Calculated properties

tetragonal Hf₆MoAl in I4/mmm, tetragonal by DFT-HSE06 (remark: doubtful: it includes the strain energy of another functional's geometry) → formation energy per atom -0.09 eV atom⁻¹
tetragonal CoNi₂Cu in I4/mmm, tetragonal, (100) surface plane, 7.0 Å thick by DFT-r2SCAN → work function 4.70 eV
monoclinic ZrPt₂S₂Se₄ in Cm, monoclinic, nanosheet, N = 2 layers by sX-LDA → computed Eg^dir 1.322 eV
hexagonal SrPtCu₄ in P-6m2, hexagonal, Pd_Cu center (6-fold site), 1/24 substitution by DFT (LDA) (remark: doubtful: it includes the strain energy of another functional's geometry) → energy of substitution -0.53 eV
orthorhombic Ni₅Ge₂ in Cccm, orthorhombic by DFT-HSE06 → density of states within about 0.4 eV of the Fermi energy 0.401 states/eV per atom
rhombohedral HfZrTaSe₆ in R3, rhombohedral, nanosheet, N = 2 layers by DFT (LDA) → work function 5.27 eV
rhombohedral CoPdNi₂Te₆ in R3, rhombohedral, Cu_Ni center (next to 1 Pd and 6 Te), 1/6 substitution by DFT (LDA) → density of states within about 0.4 eV of the Fermi energy 0.608 states/eV per atom
tetragonal Ga₂Se₃ in I4₁md, tetragonal by DSH → computed energy band gap 3.33 eV [measured: Ga2Se3 (phase not stated): band gap = 1.9 eV]
rhombohedral Cs₃Rb₂CuSb₂ in R-3m, rhombohedral, neutral v_Sb center, 32-atom cell, μi = μi(pure element) by DFT-r2SCAN → E_form 3.99 eV
tetragonal PdNiSn₄ in P4/mmm, tetragonal by DFT-PBEsol → density of states within about 0.2 eV of the Fermi energy 0.412 states/eV per atom, polycrystalline shear modulus in the Voigt-Reuss-Hill approximation 25.68 GPa, modulus of elasticity (Hill average) 70.57 GPa, elastic modulus C11 129.1 GPa, elastic modulus C12 85.17 GPa, elastic modulus C13 70.33 GPa
monoclinic Pb₂Sn₂SSe₃ in C2/m, monoclinic by DFT-r2SCAN → volume 27.7 Å3/atom
trigonal Si₄CGe₃ in P3m1, trigonal, Sn_C center, 1/4 substitution by optPBE-vdW (remark: doubtful: it includes the strain energy of another functional's geometry) → energy of substitution -2.63 eV
VWCr2 in P4/mmm, neutral V vacancy, 32-atom cell, from the pure elements by DFT-r2SCAN → E_form 4.86 eV
ZrRuRhGa in F-43m, (110) surface, 6.6 Å film by rev-vdW-DF2 → work function 4.49 eV
SrCuAsF in P4/nmm, (100) surface, 10.2 Å film by PET-MAD-S 1.6 (machine-learned potential) → surface formation energy 0.78 J m-2
triclinic TiMo₃Se₅Te₃ in P1, triclinic, neutral v_Mo center (site 1 of 3), 24-atom cell, μi = μi(pure element) by MS-PBEl (remark: doubtful: it includes the strain energy of another functional's geometry) → E_form 4.22 eV
cubic Cs₂PoI₆ in Fm-3m, cubic, (111) surface plane, 20.3 Å thick by TM → electron affinity 4.05 eV
tetragonal Sr₂CuWO₆ in I4/m, tetragonal, (100) surface plane, 8.0 Å thick by DFT-HSE06 → ionization potential 6.23 eV
BaSrPdAg in F-43m by DFT-r2SCAN → density of states within about 0.4 eV of the Fermi energy 0.517 states/eV per atom
tetragonal Ca₂TiRh₄As₃ in P-4m2, tetragonal, neutral Caᵢ center, 30-atom cell, μi = μi(pure element) by r²SCAN+SOC (remark: doubtful: it includes the strain energy of another functional's geometry) → E_form 3.13 eV
hexagonal HfTi₂Te₃ in P-62c, hexagonal by r²SCAN-L → computed energy band gap 0.00 eV
triclinic Mg₂CdHgSe₄ in P1, triclinic, Sb_Hg center, 1/4 substitution by DFT-HSE06 (remark: doubtful) → computed maximum gap around the Fermi energy 0.984 eV
Ti2Al in P-62m, (10-10) surface, 8.7 Å film by DFT-r2SCAN → work function 3.38 eV
trigonal CsGeSbBr₆ in P312, trigonal by DFT-HSE06 → computed Eg^dir 3.521 eV